t-Hf0.5Zr0.5O2:Y (P42/nmc) with 12.5% Y on the cation sublattice and 3.12% charge-compensating V_O on the O sublattice, clamped to the polar phase's (111) plane at 0% biaxial strain, in its own lowest orientation, one quasi-random Hf14Zr14Y4O62 cell by r2SCAN+rVV10 (remark: the tetragonal cell is distorted, and is tetragonal only on average) → V per cation 33.86 Å^3, average in-plane stress (positive = tensile, negative = compressive) 1.1 GPa
Ce-doped polar orthorhombic Hf0.5Zr0.5O2 (Pca2₁) with Ce on 6.25% of cation sites, clamped to the polar phase's (111) plane at +3% biaxial strain, in its own lowest orientation, one quasi-random Hf15Zr15Ce2O64 cell by r2SCAN+rVV10 → V per cation 35.19 Å^3, average in-plane stress (positive = tensile, negative = compressive) 8.8 GPa
tetragonal (P42/nmc) HfO2 with Y on 6.25% of the cation sites and Nb on 6.25% of the cation sites, clamped to the polar phase's (001) plane at -2% biaxial strain, in its own lowest orientation, one quasi-random Hf28Y2Nb2O64 cell by r2SCAN+rVV10 (remark: the tetragonal cell is distorted, and is tetragonal only on average) → V per cation 33.21 Å^3, average in-plane stress (positive = tensile, negative = compressive) -5.2 GPa
layered hexagonal (held flat) Ga0.75Sc0.25N with In on 2.08% of the cation sites, stress-free, one quasi-random Ga35Sc12InN48 cell by r2SCAN+rVV10 → V per cation 23.23 Å^3, c-to-a ratio 1.338